Simulation summary

polar orthorhombic HfO<sub>2</sub> [Pca2<sub>1</sub>, orthorhombic], Si<sub>Hf</sub>, charge +1, spin 1/2, about C1 symmetry, nucleus: Hf with 7 O at 2.10 to 2.24 Å, 3.62 Å from the atom with the most spin by r2SCAN on HSE06 geometries (remark: the electron may be partly the host's own; the isotropic part lacks core polarization) → ¹⁷⁷Hf Fermi contact hyperfine interaction -9.26 MHz, axial part (A∥ − A<sub>iso</sub>)/2 of the ¹⁷⁷Hf hyperfine tensor 0.21 MHz
pristine W(110), surface W atom (bonded to 10 W, and to C of the adsorbate; level with the adsorbate-free surface's top heavy atom) beside intact adsorbed acetic acid, adsorbate coverage of 0.88 per nm² by r2SCAN on r2SCAN+rVV10 geometries (remark: at best metastable, as a reacted form is lower) → ground-state QTAIM charge of W 0.23 e, net Bader charge of the core-ionized tungsten atom, core-hole charge included -0.35 e
cubic CaF<sub>2</sub> [Fm-3m, cubic], Sc<sub>Ca</sub> by HSE06 (remark: this method missed its lab check on levels) → zero-phonon line energy E<sub>ZPL</sub> for capture of a hole by the defect with charge 0 7.59 eV, Franck–Condon shift for hole capture at charge 0 1.81 eV, average phonon energy ⟨ħω⟩ for hole trapping at a defect of charge 0 49 meV, lower bound on the Huang–Rhys factor S for hole capture in charge state 0 37.2, crossing-point barrier for nonradiative multiphonon hole capture by the center in charge state 0 4.60 eV, photoluminescence peak energy for radiative recombination of a valence-band hole with the defect in charge state 0 5.77 eV
substitutional Ga at a site 1.4 Å below the Mo(100) surface by RPBE on rescaled rev-vdW-DF2 geometries (remark: the same calculation in rev-vdW-DF2 missed its lab check on pure metals; reference state: run without spin, though it may be magnetic) → energy of the impurity at this site relative to the same kind of site 4.6 Å deep (negative means more stable here) 0.07 eV